First-principles data

free-standing (101) slab of monoclinic (P21/c) HfO₂ with 7 cation layers, bare surfaces; r2SCAN+rVV10 (remark: not checked against measurements); average nearest-neighbour bond length in cation plane 1 counted inwards from the surface (mean of upper and lower faces): 2.022 Å; average nearest-neighbour bond length in cation plane 2 counted inwards from the surface (mean of upper and lower faces): 2.105 Å; average nearest-neighbour bond length in cation plane 3 counted inwards from the surface (mean of upper and lower faces): 2.122 Å; average nearest-neighbour bond length in cation plane 4 counted inwards from the surface (mean of upper and lower faces): 2.123 Å
free-standing Hf₀.₅Zr₀.₅O₂ slab (parent phase: tetragonal P42/nmc, orientation: (101), cation layers: 5), orientation given in the axes of a 3.6 × 3.6 × 5.2 Å cell, Hf planes alternating with Zr planes, both faces clean; r2SCAN+rVV10 (remark: not checked against measurements); average nearest-neighbour bond length in cation plane 1 counted inwards from the surface (mean of upper and lower faces): 2.159 Å; average nearest-neighbour bond length in cation plane 2 counted inwards from the surface (mean of upper and lower faces): 2.157 Å; average nearest-neighbour bond length in cation plane 3 counted inwards from the surface (mean of upper and lower faces): 2.157 Å
a free-standing (-101) film of 8 cation layers cut from monoclinic (P21/c) ZrO2, with 5 H2O taken up on each face per 35 Å² cell; r2SCAN+rVV10 (remark: not checked against measurements); average nearest-neighbour bond length in cation plane 1 counted inwards from the surface (mean of upper and lower faces): 2.144 Å; average nearest-neighbour bond length in cation plane 2 counted inwards from the surface (mean of upper and lower faces): 2.145 Å; average nearest-neighbour bond length in cation plane 3 counted inwards from the surface (mean of upper and lower faces): 2.144 Å; average nearest-neighbour bond length in cation plane 4 counted inwards from the surface (mean of upper and lower faces): 2.143 Å
a free-standing (100) film of 6 cation layers cut from θ (C2/m) Al2O3, indexed on a 11.8 × 2.9 × 5.6 Å cell, 2×1 cell, with 2 HCl taken up on each face per 33 Å² cell; r2SCAN+rVV10 (remark: not checked against measurements); average nearest-neighbour bond length in cation plane 1 counted inwards from the surface (mean of upper and lower faces): 1.857 Å; average nearest-neighbour bond length in cation plane 2 counted inwards from the surface (mean of upper and lower faces): 1.850 Å; average nearest-neighbour bond length in cation plane 3 counted inwards from the surface (mean of upper and lower faces): 1.850 Å